Relaxed structures from a DFT study of the aqueous equilibrium [Pt(C2H4NO2)(H2O)2]⁺ + C2H4NO2⁻ ⇌ [Pt(C2H4NO2)2] + 2 H2O; ligand, in any protonation state: glycinate

They can include metastable forms and fragments. Learned potentials proposed many of the starting structures.

A dissolved species (4 C, 8 H, 2 N, 4 O and 1 Pt atoms, singlet), relaxed in B3LYP-D4 in a continuum of water:
19
pbc="F F F"
Pt 0.408 0.067 0.116
N -1.004 -0.856 1.278
C -0.479 -2.155 1.774
C 1.044 -2.164 1.795
O 1.632 -1.253 1.079
O 1.661 -3.022 2.429
H -1.224 -0.243 2.07
H -1.886 -1.001 0.777
H -0.795 -2.95 1.082
H -0.876 -2.387 2.771
N -0.757 1.429 -0.873
C -0.041 1.919 -2.081
C 1.467 1.772 -1.925
O 1.869 0.954 -0.999
O 2.24 2.373 -2.673
H -0.951 2.213 -0.241
H -1.669 1.044 -1.137
H -0.304 2.962 -2.3
H -0.336 1.299 -2.941

A dissolved species (4 C, 10 H, 2 N, 5 O and 1 Pt atoms, singlet), relaxed in B3LYP-D4 in a continuum of water:
22
pbc="F F F"
Pt -0.186 -0.056 0.792
N 1.436 -0.881 -0.174
C 1.269 -1.259 -1.6
C 0.416 -2.509 -1.847
O 0.238 -2.817 -3.043
O -0.021 -3.171 -0.852
H 1.759 -1.703 0.352
H 2.212 -0.213 -0.117
H 2.263 -1.459 -2.033
H 0.834 -0.411 -2.145
N 0.314 1.881 0.423
C -0.879 2.748 0.625
C -1.89 2.097 1.56
O -1.766 0.814 1.739
O -2.792 2.761 2.072
H 0.691 2.016 -0.521
H 1.061 2.157 1.071
H -1.38 2.886 -0.344
H -0.585 3.735 1.007
O -0.766 -1.995 1.255
H -0.497 -2.555 0.434
H -1.731 -2.066 1.347

A dissolved species (4 C, 8 H, 2 N, 4 O and 1 Pt atoms, singlet), relaxed in B3LYP-D4 in a continuum of water:
19
pbc="F F F"
Pt 0 0 0
N 0.953 1.829 -0.07
C 0.951 2.338 -1.465
C -0.168 1.708 -2.283
O -0.698 0.623 -1.797
O -0.511 2.188 -3.364
H 1.911 1.78 0.289
H 0.451 2.48 0.542
H 0.868 3.433 -1.491
H 1.898 2.054 -1.948
N -0.953 -1.829 0.07
C -0.951 -2.338 1.465
C 0.168 -1.707 2.283
O 0.699 -0.623 1.796
O 0.511 -2.188 3.364
H -1.911 -1.78 -0.289
H -0.452 -2.48 -0.542
H -0.867 -3.433 1.491
H -1.898 -2.054 1.948

A dissolved species (4 C, 10 H, 2 N, 5 O and 1 Pt atoms, singlet), relaxed in B3LYP-D4 in a continuum of water:
22
pbc="F F F"
Pt -0.633 -0.419 -0.271
N 1.319 -0.981 0.062
C 2.377 0.04 -0.146
C 2.668 0.39 -1.61
O 3.541 1.264 -1.795
O 2.056 -0.231 -2.536
H 1.533 -1.803 -0.515
H 1.393 -1.312 1.029
H 3.319 -0.332 0.287
H 2.1 0.955 0.394
N -1.025 0.127 1.649
C -2.238 0.988 1.682
C -3.133 0.735 0.475
O -2.577 0.138 -0.538
O -4.302 1.122 0.466
H -1.183 -0.722 2.204
H -0.235 0.613 2.087
H -1.922 2.041 1.632
H -2.8 0.839 2.614
O -0.369 -0.9 -2.274
H -0.512 -1.848 -2.435
H 0.624 -0.705 -2.46

A dissolved species with 12 outer waters (4 C, 32 H, 2 N, 16 O and 1 Pt atoms, singlet), relaxed in B3LYP-D4 in a continuum of water:
55
pbc="F F F"
Pt -1.028 0.096 -0.852
N -2.33 -0.412 0.632
C -2.51 -1.883 0.651
C -1.232 -2.571 0.199
O -0.44 -1.853 -0.537
O -0.993 -3.745 0.501
H -1.892 -0.131 1.53
H -3.234 0.06 0.554
H -3.3 -2.161 -0.064
H -2.802 -2.235 1.649
N -1.6 2.022 -1.181
C -1.112 2.481 -2.502
C 0.152 1.738 -2.896
O 0.327 0.581 -2.315
O 0.937 2.184 -3.734
H -1.188 2.626 -0.443
H -2.628 2.104 -1.122
H -0.933 3.564 -2.507
H -1.867 2.251 -3.269
O 2.1 -2.586 -1.363
H 1.17 -2.391 -1.103
H 2.542 -1.713 -1.27
O -0.707 -0.118 2.951
H 0.037 -0.76 2.83
H -1.02 -0.229 3.876
O 2.885 0.111 -1.308
H 1.962 0.316 -1.57
H 3.383 0.306 -2.127
O 3.274 0.588 -4.125
H 2.526 1.218 -4.022
H 2.809 -0.272 -4.193
O 1.758 -3.957 1.086
H 0.8 -4.031 0.88
H 2.122 -3.57 0.261
O -1.635 -0.426 5.559
H -1.322 0.278 6.15
H -2.602 -0.368 5.608
O 1.557 -1.603 2.595
H 2.128 -0.947 2.139
H 1.638 -2.435 2.073
O 1.368 -1.574 -3.941
H 1.69 -2.113 -3.188
H 0.889 -0.851 -3.49
O 3.027 0.456 1.382
H 3.085 0.383 0.398
H 3.93 0.624 1.69
O -0.178 3.738 0.629
H 0.233 3.121 1.292
H -0.68 4.377 1.156
O 0.946 2.026 2.39
H 0.303 1.319 2.634
H 1.71 1.538 2.009
O -4.516 1.871 -0.974
H -4.704 0.933 -1.135
H -4.835 2.028 -0.072
